Simulation summary

With CCSD(T)//ωB97X-D3(BJ), we obtain for the gas-phase dissociation TeI3 → TeI2 + I (remark: not checked against measurements) a bond dissociation energy (BDE) at 0 K of 0.45 eV. Calculations on Ge on Si's site in diamond cubic Si (Fd-3m) (neutral, 1e20 defects/cm³) with r2SCAN + T-matrix and Boltzmann transport (remark: this method missed its lab check) yield an avg. phonon-defect scattering rate (ΔM only, f = 1 THz) of 0.072 ns⁻¹, an avg. phonon-defect scattering rate (ΔM only, f = 1.5 THz) of 0.43 ns⁻¹, an avg. phonon-defect scattering rate (ΔM only, f = 2 THz) of 1.8 ns⁻¹, an avg. phonon-defect scattering rate (ΔM only, f = 3 THz) of 35 ns⁻¹, an avg. phonon-defect scattering rate (ΔM only, f = 4 THz) of 81 ns⁻¹ and an avg. phonon-defect scattering rate (ΔM only, f = 6 THz) of 39 ns⁻¹. With r2SCAN+rVV10, we obtain for one Ne atom in amorphous SiO2 (at one cell's bottleneck, in a ring of 7 Si and 7 O atoms, centred 2.26 Å from the nearest atom of the undisturbed glass, closest contact Ne to O 2.43 Å) (remark: not checked against measurements; a learned potential made the glass) a percolation barrier for permeation through the glass, measured from the free gas of 0.26 eV, a diffusion barrier (highest point on the lowest-barrier path through the glass, relative to the lowest-energy site) of 0.42 eV and a zero-point energy correction to the permeation barrier of 0.03 eV. Calculations on ZrO2:Sr (Pca2₁, 6.25% cation-site substitution, 3.12% of O sites vacant for charge balance) ((111)-oriented film, ε = -2% (biaxial), one Zr30Sr2O62 special quasirandom structure, monodomain, x1 along the long cell axis, x3 along P referenced to fluorite) with r2SCAN+rVV10 (remark: not checked against measurements; functionals disagree widely) yield an e33 of -1.86 C m⁻². Calculations on t-phase Hf0.5Zr0.5O2 (P42/nmc) with 6.25% Ba (cation-site basis) and 3.12% compensating O vacancies (O-site basis) (lattice-matched to the polar phase's (111) plane under -2% biaxial strain, own minimum-energy orientation, cation disorder from a single Hf15Zr15Ba2O62 SQS) with HSE06 on r2SCAN+rVV10 geometries (remark: not checked against measurements; the tetragonal cell is distorted, and is tetragonal only on average) yield a calculated energy gap (counting any defect levels) of 5.39 eV. With one-shot HSE06 on r2SCAN+rVV10 orbitals and geometries, we obtain for an isolated slab of 6 cation layers cleaved from bulk brookite TiO2 parallel to (001) (Miller indices referred to a 9.2 × 5.4 × 5.1 Å cell, clean surface) (remark: not checked against measurements; the k-mesh can miss a band edge) a mean IE of the two faces of 8.22 eV. With r2SCAN, we obtain for Ga-site Sn at an a+c mixed threading dislocation (TMD) in gallium nitride (GaN) (P6_3mc, #186) (1/3⟨11-23⟩(1-100) slip system, dislocation line along [0001], lowest-energy core configuration found, 1 defect per 10.4 Å of dislocation length) (remark: this method missed its lab check in Si; may not be converged with the cell's size; the clean core glided as it trapped holes) a defect–dislocation binding energy at EF = EV + 0.5 eV, positive for attraction of 0.93 eV and a defect–dislocation binding energy at EF = EV + 1.99 eV, positive for attraction of 1.73 eV. With r2SCAN+rVV10, we obtain for a full inhibitor layer of 1,2-ethanedithiol (bound by ethanedithiol + NH2* → C2H5S2* + NH3) on a-Si3N4 slab terminated by NH2 (4.3 nm⁻²) and NH (4.3 nm⁻²) (surface cell area 1.16 nm², 3.4 molecules nm⁻²) (remark: one patch of a glass that a learned potential made; the slab has a lower form; this layer may not form) a largest pinhole diameter after desorption of the least strongly bound molecule of 3.9 Å, a covered area fraction (van der Waals spheres) of 0.87, a maximum pinhole diameter of 2.4 Å and a mean top-atom height of the adsorbed molecules above the surface of 3.2 Å. Calculations on the reaction [C5HF6O2]* + MoO2Cl2 → Cl* + [C5HF6O2]MoO2Cl at a full inhibitor layer of hexafluoroacetylacetone (enol) (bound by Hhfac + OH* → C5HO2F6* + H2O; 2.7 per nm²), less one molecule per cell, on amorphous Al2O3 with 7.2 OH per nm² (1.11 nm² cell, gas at 10 Pa) with transition-state theory on HSE06-D3(BJ)//r2SCAN+rVV10 (remark: not checked against measurements; from a constrained structure, not a true saddle; one patch of a glass that a learned potential made; the constraint may raise the top; the products lie above the transition state; the slab has a lower form; with estimated vibrations) yield a log10(r_net / s⁻¹) per site at 250 °C, competing reactions neglected of -9.9, a log10(r_net / s⁻¹) per site at 400 °C, competing reactions neglected of -8.3 and a log10(r_net / s⁻¹) per site at 550 °C, competing reactions neglected of -7.2. With optB88-vdW//rev-vdW-DF2, we obtain for adsorbed SiICH2CHCH2 on Si-terminated NiSi2(111) (remark: the same calculation in rev-vdW-DF2 missed its lab check) an energy of formation from CH4(g), SiH4(g), HI(g) and H2(g) of 0.74 eV. With ωB97M-V//ωB97X-D3(BJ), we obtain for the gas-phase ion-pair formation e⁻ + GeCl2(OiPr) → GeCl(OiPr)⁺ + Cl⁻ + e⁻ (remark: not checked against measurements) a thermodynamic threshold (T = 0 K) of 7.63 eV. Calculations on an inhibitor layer of C6H6 (bound by C6H6 → C6H6*) on bare (0001) face of ruthenium (surface cell area 1.57 nm²) with r2SCAN+rVV10 (remark: this method missed its lab check on layers' densities and losses) yield a reaction energy per molecule for raising the grafting density from 0 to 0.6 nm⁻² of -2.83 eV, a reaction energy per molecule for raising the grafting density from 0.6 to 1.3 nm⁻² of -2.54 eV, a reaction energy per molecule for raising the grafting density from 1.3 to 1.9 nm⁻² of -2.26 eV and a reaction energy per molecule for raising the grafting density from 1.9 to 2.5 nm⁻² of -1.77 eV. With HSE06, we obtain for an unsaturated Ga bond with As_2O back-bonds near the interface of Al2O3 on cation-terminated In0.5Ga0.5As(001) (0.3 Å from interface 2 on the In0.5Ga0.5As side, bottom cation-terminated In0.5Ga0.5As(001) surface in contact with Al2O3) (remark: one site in one model; one charge is only metastable; this method failed its lab check on Si and SiC) an ε(+1/0) − E_VBM, In0.5Ga0.5As of 1.17 eV, an EC − Et (+1/0, In0.5Ga0.5As) of -0.65 eV, a Fermi level above the amorphous Al2O3 VBM at which charge states +1 and 0 have equal formation energy of 3.10 eV and a separation between the amorphous Al2O3 conduction-band edge and the +1/0 trap level, EC − Et of 2.34 eV. With RPBE on r2SCAN+rVV10 geometries, we obtain for a tetragonal KNbO3(001) thin film (space group P4mm) with gold (001) top and bottom electrodes shorted together (17 cation planes thick, ending in NbO2, fcc Au strained to fit the film, abrupt single-domain model) (remark: the same calculation in r2SCAN+rVV10 missed its lab check; sensitive to the k-mesh; carriers spilled into the film in r2SCAN+rVV10, so barriers and fields reflect a pinned band edge, not the interface; includes any change in the interface's bonding) a ferroelectric modulation of the electron barrier height (polarisation away from minus towards the electrode) of 0.03 eV. With PBE0-D3(BJ)//ωB97X-D3(BJ), we obtain for the gas-phase dissociative electron attachment e⁻ + TiCp(NH2) → TiCp⁻ + NH2 (remark: not checked against measurements; a ground state's spin is unsure) a thermodynamic threshold (T = 0 K) of 3.81 eV. With LAK, we obtain for B2 CaCd (at the r2SCAN equilibrium geometry) a ballistic-limit conductance per cross-sectional area, current crossing the (001) plane of 0.614 ×10¹⁵ S/m², a ballistic-limit conductance per cross-sectional area, current crossing the (110) plane of 0.731 ×10¹⁵ S/m² and a ballistic-limit conductance per cross-sectional area, current crossing the (111) plane of 0.787 ×10¹⁵ S/m². Calculations on polar orthorhombic (Pca21) ZrO2 with Er on 6.25% of the cation sites and compensating vacancies on 1.56% of the O sites (stress-free, one quasi-random Zr30Er2O63 cell, lowest unconstrained path found for polarization reversal in 32 formula units) with r2SCAN+rVV10 (remark: 4f levels left out) yield a transition-state volume per cation of 34.19 Å³ and a calculated energy gap (at the transition state) of 4.15 eV. With PBEsol at r2SCAN's lattice, we obtain for C on O's site in beta-Ga2O3 (C2/m) (charge +4, at a 4-fold site of Ga and a 3-fold site of O, C1 symmetry, local vibrational mode: the 3rd highest of 3 found about its light atoms, mostly of atoms other than the defect's C) (remark: its lab check passed, but had no case like this; further local modes may be missing) a harmonic mode frequency ω (80-site supercell, Brillouin zone sampled at one point) of 1052 cm^-1. With r2SCAN+rVV10, we obtain for a lone Ti adatom on TiN(111) with O filling all the sites that the next N layer would occupy (remark: this method missed its lab check on metal adatoms; an idealized termination) an adatom binding energy relative to the free atom (negative = bound) of -5.251 eV. With PBE0-D3(BJ), we obtain for the gas-phase reaction As(OH)3 → As(OH)2 + OH (remark: not checked against measurements) a bond strength as the dissociation enthalpy at T = 298 K of 371.2 kJ/mol and a reaction entropy at 298 K and 1 bar of 162 J/(mol K). Calculations on SiH3SiH2 adsorbed on Rh(111) precovered with 1.3 acac per nm² (1.57 nm² cell, acac: acetylacetonate) with r2SCAN+rVV10//rev-vdW-DF2 (remark: the same calculation in rev-vdW-DF2 missed its lab check on clean surfaces; the energy of spin polarization is rev-vdW-DF2's; the slab's lower magnetic state isn't used) yield a formation energy relative to SiH4(g) and H2(g) of 1.58 eV. Calculations on the homogeneous gas reaction WCl6 + H → WCl5 + HCl (abstraction by H) with transition-state theory with Eckart tunneling on PBE0-D3(BJ)//ωB97X-D3(BJ) (remark: not checked against measurements; a lower saddle may exist; strong spin-orbit coupling is left out) yield a log10(k∞/cm³ molecule⁻¹ s⁻¹) at 100 °C of -9.4, a log10(k∞/cm³ molecule⁻¹ s⁻¹) at 200 °C of -9.3, a log10(k∞/cm³ molecule⁻¹ s⁻¹) at 300 °C of -9.3 and a log10(k∞/cm³ molecule⁻¹ s⁻¹) at 400 °C of -9.3. With LDA on r2SCAN+rVV10 geometries, we obtain for a free-standing (010) film of 6 cation layers cut from polar orthorhombic (Pca21) ZrO2 (polar axis c, with 2 HF taken up on each face per 27 Å² cell) (remark: not checked against measurements) a surface energy σ (mean of both faces, relative to the crystal and free HF at 0 K) of -1.00 J/m2, an E_form from bulk monoclinic P21/c and free molecular HF at 0 K of -239.2 meV per cation, a bulk energy difference ΔE, parent phase minus monoclinic (P21/c) phase of 40.1 meV per cation and a mean HF uptake energy per molecule, relative to the adsorbate-free film (negative if downhill) of -2.452 eV. With HSE06 ΔSCF on r2SCAN geometries, we obtain for scandium substituting for aluminum (Sc_Al) in aluminum nitride (AlN) (charge 0, atom: N with 4 Al at 1.91 to 1.93 Å, 3.0 Å from the defect) (remark: such values missed their lab check) a N 1s XPS chemical shift relative to the defect-free host of 0.20 eV. With DD-r2SCAN, we obtain for oxygen substituting for arsenic paired with carbon substituting for arsenic (O_As–C_As) in aluminum arsenide (AlAs) (ground-state structure at each charge state q) (remark: not checked against measurements) a lowest eigenvalue of the elastic dipole tensor in charge state 0 (positive for lattice expansion) of -28.3 eV, a second-largest principal component of the elastic dipole tensor for charge state 0 (positive if the defect expands the lattice) of -28.2 eV and a highest principal component of the elastic dipole tensor, P_max (charge state 0, positive for expansion of the host) of -13.0 eV. Calculations on the gas-phase electron-impact dissociative ionization SnF(NH2)2 + e⁻ → NH2⁺ + SnF(NH2) + 2e⁻ with ωB97M-V//ωB97X-D3(BJ) (remark: not checked against measurements) yield a thermodynamic threshold (T = 0 K) of 12.22 eV. Calculations on SiH2F2 bound to the silicon-terminated (10-11) face of hexagonal-phase MoSi2 with rev-vdW-DF2 yield a largest F-Si bond length inside the adsorbate of 1.61 Å and a length of the Si–H bond in the adsorbed state of 1.48 Å. Calculations on the 180° ferroelectric domain wall parallel to (010) in the polar orthorhombic (Pca2_1) phase of Hf0.5Zr0.5O2 (with the tetragonal pattern reversed and the polar layers shifted by half a cell, cations ordered in planes that alternate along c, at -1% biaxial strain across the polar axis) with r2SCAN+rVV10 (remark: not checked against measurements) yield a domain wall energy of 275.1 mJ/m², an Em of the whole wall for one step, with O retained in its cation tetrahedron of 489.3 mJ/m², an electric field at which the rigid-wall migration barrier vanishes at 0 K, with oxygen staying inside its cation tetrahedron of 43 MV/cm, a polarisation change across the wall, with oxygen remaining in its cation tetrahedron of 114.2 μC/cm2 and a dilation across the domain wall of 5 pm. With transition-state theory on rev-vdW-DF2//r2SCAN+rVV10, we obtain for the reaction O-H* + Ru(EtCp)(dmpd) → O-Ru(EtCp)* + Hdmpd (Ru(EtCp)(dmpd) = (2,4-dimethylpentadienyl)(ethylcyclopentadienyl)ruthenium) on OH-terminated amorphous HfO2 (6.7 OH nm⁻²) (10 Pa gas pressure, 1.19 nm² cell) (remark: this method missed its lab check on sticking probabilities; one patch of a glass that a learned potential made) a log10(r_net / s⁻¹) per site at 150 °C, competing reactions neglected of -4.6, a log10(r_net / s⁻¹) per site at 250 °C, competing reactions neglected of -4.1, a log10(r_net / s⁻¹) per site at 350 °C, competing reactions neglected of -3.8 and a log10(r_net / s⁻¹) per site at 450 °C, competing reactions neglected of -3.6. Calculations on CsCl-type MgRh with r2SCAN + Boltzmann transport with electron-phonon scattering (remark: this method missed its lab check) yield a phonon-limited electrical resistivity at 295 K of 4.22 micro-ohm cm and a carrier mean free path of the electrons at 295 K, as the ρλ product over the electron-phonon resistivity of 18.3 nm. Calculations on V_W with a neighbouring H adatom in free-standing 1L 2H-WSe2 with rev-vdW-DF2 (remark: such values missed their lab check) yield a (−/2−) defect level above the top of the valence band of 1.78 eV, a (−/2−) defect level below the bottom of the conduction band of -0.18 eV and a vacuum-aligned ε(-1/-2) of -3.54 eV. With HISS, we obtain for an O vacancy in amorphous Ga-Zn oxide (Ga:Zn = 1:1) (162-atom sample no. 8) (remark: a learned potential made the glass; not checked against measurements) a CTL (+2/0) depth from the CBM, most stable site at each charge of 0.11 eV.